First-principles data

Q: What does DFT (r2SCAN) give for NbRh4Zr5 in P4/mmm, no. 123 (remark: metallic, and in good metals electrons carry most of the heat)?
A: The ratio of bulk to shear moduli (K/G) is 4.75, the vl is 4.86 km s⁻¹, the shear wave velocity is 1.97 km s⁻¹, the average sound velocity is 2.23 km s⁻¹, the θ_Debye is 252 K and the κ_min is 0.71 W/(m K).

Task: estimate the DFT (r2SCAN) result for YPt6Al in P4/mmm (remark: metallic, and in good metals electrons carry most of the heat).
Answer: ratio of bulk to shear moduli (K/G) 2.91, vl 4.29 km s⁻¹, shear wave velocity 2.08 km s⁻¹, average sound velocity 2.34 km s⁻¹, θ_Debye 276 K and κ_min 0.74 W/(m K)

Task: estimate the r²SCAN+rVV10 result for As2Ca2Sb in P4/mbm, no. 127 (remark: metallic, and in good metals electrons carry most of the heat).
Answer: ratio of bulk to shear moduli (K/G) 2.48, vl 4.26 km s⁻¹, shear wave velocity 2.18 km s⁻¹, average sound velocity 2.44 km s⁻¹, θ_Debye 250 K and κ_min 0.57 W/(m K)

Q: What does DFT (r2SCAN) give for Ba3MoO6 in C2/m, no. 12?
A: The ratio of bulk to shear moduli (K/G) is 4.32, the vl is 4.66 km s⁻¹, the shear wave velocity is 1.96 km s⁻¹, the average sound velocity is 2.22 km s⁻¹, the θ_Debye is 257 K and the κ_min is 0.73 W/(m K).

Q: What does r²SCAN+rVV10 give for C9H4MnN2O4 in P21/c?
A: The ratio of bulk to shear moduli (K/G) is 2.59, the vl is 4.84 km s⁻¹, the shear wave velocity is 2.44 km s⁻¹, the average sound velocity is 2.74 km s⁻¹, the θ_Debye is 379 K and the κ_min is 1.2 W/(m K).

Q: What does r²SCAN+rVV10 give for Ni2Se2TeV in P2_1/m, no. 11 (remark: metallic, and in good metals electrons carry most of the heat)?
A: The ratio of bulk to shear moduli (K/G) is 1.63, the vl is 3.05 km s⁻¹, the shear wave velocity is 1.77 km s⁻¹, the average sound velocity is 1.97 km s⁻¹, the θ_Debye is 215 K and the κ_min is 0.50 W/(m K).

Q: What does r²SCAN+rVV10 give for S6Ta2W in C2/m, no. 12 (remark: metallic, and in good metals electrons carry most of the heat)?
A: The ratio of bulk to shear moduli (K/G) is 1.85, the vl is 3.39 km s⁻¹, the shear wave velocity is 1.90 km s⁻¹, the average sound velocity is 2.12 km s⁻¹, the θ_Debye is 234 K and the κ_min is 0.55 W/(m K).

Task: estimate the DFT (r2SCAN) result for Sc11Ge10 in I4/mmm (remark: metallic, and in good metals electrons carry most of the heat).
Answer: ratio of bulk to shear moduli (K/G) 1.61, vl 5.78 km s⁻¹, shear wave velocity 3.37 km s⁻¹, average sound velocity 3.74 km s⁻¹, θ_Debye 416 K and κ_min 0.97 W/(m K)

Q: What does DFT (r2SCAN) give for Al6O16Sr4W in I-43m, no. 217?
A: The ratio of bulk to shear moduli (K/G) is 1.89, the vl is 6.33 km s⁻¹, the shear wave velocity is 3.52 km s⁻¹, the average sound velocity is 3.92 km s⁻¹, the θ_Debye is 463 K and the κ_min is 1.2 W/(m K).

Q: What does r²SCAN+U give for Sr2CoWO6 in P-1?
A: The ratio of bulk to shear moduli (K/G) is 3.42, the vl is 5.52 km s⁻¹, the shear wave velocity is 2.53 km s⁻¹, the average sound velocity is 2.85 km s⁻¹, the θ_Debye is 366 K and the κ_min is 1.1 W/(m K).

Task: estimate the DFT (r2SCAN) result for La2MgZnSe5 in Cmc21.
Answer: ratio of bulk to shear moduli (K/G) 1.94, vl 4.37 km s⁻¹, shear wave velocity 2.42 km s⁻¹, average sound velocity 2.69 km s⁻¹, θ_Debye 276 K and κ_min 0.61 W/(m K)

Q: What does DFT (r2SCAN) give for Co5Ga4Mg in P4/mmm, no. 123 (remark: metallic, and in good metals electrons carry most of the heat)?
A: The ratio of bulk to shear moduli (K/G) is 1.43, the vl is 5.55 km s⁻¹, the shear wave velocity is 3.34 km s⁻¹, the average sound velocity is 3.69 km s⁻¹, the θ_Debye is 478 K and the κ_min is 1.3 W/(m K).

Q: What does r²SCAN+U give for BaSr2VF8 in P2/m?
A: The ratio of bulk to shear moduli (K/G) is 2.35, the vl is 4.95 km s⁻¹, the shear wave velocity is 2.58 km s⁻¹, the average sound velocity is 2.88 km s⁻¹, the θ_Debye is 341 K and the κ_min is 0.89 W/(m K).

Task: estimate the r²SCAN+rVV10 result for rock-salt AsPu (remark: metallic, and in good metals electrons carry most of the heat).
Answer: ratio of bulk to shear moduli (K/G) 1.46, vl 3.58 km s⁻¹, shear wave velocity 2.14 km s⁻¹, average sound velocity 2.37 km s⁻¹, θ_Debye 238 K and κ_min 0.50 W/(m K)

Q: What does DFT (r2SCAN) give for Ni9V2Zn in P4/mmm, no. 123 (remark: metallic, and in good metals electrons carry most of the heat)?
A: The ratio of bulk to shear moduli (K/G) is 2.03, the vl is 6.47 km s⁻¹, the shear wave velocity is 3.53 km s⁻¹, the average sound velocity is 3.93 km s⁻¹, the θ_Debye is 528 K and the κ_min is 1.5 W/(m K).

Task: estimate the r²SCAN+rVV10 result for BaCuErSe3 in Cmcm, no. 63.
Answer: ratio of bulk to shear moduli (K/G) 1.79, vl 3.79 km s⁻¹, shear wave velocity 2.15 km s⁻¹, average sound velocity 2.39 km s⁻¹, θ_Debye 243 K and κ_min 0.53 W/(m K)